First-principles data

crystal	case	method	remark	¹⁷O principal hyperfine coupling constant (smallest in magnitude) [MHz]	¹⁷O A-tensor eigenvalue of intermediate magnitude [MHz]	¹⁷O principal hyperfine coupling constant (largest in magnitude) [MHz]	core contribution to the ¹⁷O Fermi contact term [MHz]
monoclinic hafnia	pair made of a substitutional Ba impurity at the Hf site and a substitutional Ti impurity at the Hf site (BaHf–TiHf), charge -3, spin 1/2, about C1 symmetry, nucleus: O with 1 Ti at 1.83 Å, 1 Hf at 2.03 Å and 1 Ba at 2.40 Å, 1.83 Å from the atom with the most spin	HSE06	-	3.70	6.16	7.14	-3.17
A-lanthana	pair made of an O vacancy and H in an interstitial position (V$_{\mathrm{O}}$–H$_{\mathrm{i}}$), charge -3, spin 1, on the O site with 4 La at a mean 2.39 Å, about C3v symmetry, nucleus: O with 4 La at 2.30 to 2.50 Å, 2.5 Å from the atom with the most spin, mean of 3 alike	HSE06	not fully relaxed	1.02	-1.54	-4.60	1.91